DFT results

ScHf₄Fe₅ (No. 123), at the lattice parameters of ScTa₄Fe₅ by PBEsol+DMFT => largest local d moment surviving at long times in the paramagnet 0.113 μ_B, largest unscreened (instantaneous) d-shell local moment 1.604 μ_B, mass enhancement m*/m 1.234
V₃Nb₃Ge₂Si (No. 189), at a pressure of 10 GPa by PBEsol+DMFT => largest local d moment surviving at long times in the paramagnet 0.508 μ_B, largest unscreened (instantaneous) d-shell local moment 1.910 μ_B, mass enhancement m*/m 1.388
Zr₂V₂PtSe₁₀ (No. 156) by PBEsol+DMFT => largest local d moment surviving at long times in the paramagnet 1.309 μ_B, largest unscreened (instantaneous) d-shell local moment 2.121 μ_B, mass enhancement m*/m 2.116
Co₂Pt₂Cu₃ (No. 12), ε_biax = -0.75% in the (001) plane by PBEsol+DMFT => largest local d moment surviving at long times in the paramagnet 1.265 μ_B, largest unscreened (instantaneous) d-shell local moment 1.742 μ_B, mass enhancement m*/m 3.206